DFT results

| compound | symmetry | case | theory | remark | work function φ [eV] | measured |
|---|---|---|---|---|---|---|
| SrCu<sub>2</sub>Sb<sub>2</sub> | P4/nmm, No. 129 | (100) slab, film thickness 9.0 Å | PBEsol | - | 4.1 | - |
| CoNi2Si6 | Immm | (100) surface, 7.5 Å film | r2SCAN | - | 5.0 | - |
| TiSSe | P3m1, No. 156 | sheet, 2-layer stack | LDA | doubtful | 5.7 | - |
| W<sub>2</sub>MoSi<sub>6</sub> | C222, No. 21 | (001) slab, film thickness 13.2 Å | PBEsol | - | 4.3 | - |
| NbVP<sub>2</sub> | Imm2, No. 44 | (010) slab, film thickness 8.2 Å | PBE | - | 4.7 | - |
| CuAl<sub>3</sub> | C2/m, No. 12 | (010) slab, film thickness 4.2 Å | PBE | - | 4.2 | - |
| PbGe | R-3m, No. 166 | (11-20) slab, film thickness 3.4 Å | PBE | - | 3.9 | - |
| PtFe<sub>3</sub> | - | (111) film, ca. 8 Å thick | r2SCAN | - | 5.0 | - |
| PtSeTe | P3m1, No. 156 | (11-20) slab, film thickness 7.8 Å | r2SCAN | - | 5.1 | - |
| cobalt metal | Fm-3m, No. 225 | (110) slab, film thickness 3.7 Å | PBEsol | - | 4.5 | Co (fcc, Fm-3m): work function = 5 eV |
| MgYRu | Cmcm, No. 63 | (010) slab, film thickness 9.1 Å | PBEsol | - | 3.4 | - |
| HfTi<sub>2</sub>N<sub>3</sub> | P-3m1, No. 164 | (10-10) slab, film thickness 5.3 Å | vdW-DF | - | 3.8 | - |
| MoReS4 | Cm | sheet, 2 layers | PBE | - | 4.4 | - |
| WIrO<sub>4</sub> | Cmmm, No. 65 | (010) slab, film thickness 13.3 Å | PBE | - | 4.5 | - |
| TiAg3 | Pm-3m | (111) surface, 9.4 Å film | PBEsol | - | 4.4 | - |
| BC<sub>15</sub> | - | sheet, widely separated impurity pair | PBE | - | 5.1 | - |